First-principles data

Formula, Case, Method, Remark, Harmonic isotope shift for ⁷Li → ⁶Li substitution at the defect Li site [cm-1]
GaAs, "beryllium–lithium defect pair (Be_Ga–Li_i), charge 0, C3v symmetry, local vibrational mode: the 3rd highest of 4, 2-fold degenerate", r²SCAN, may depend on the cell's size and k-points, 19.8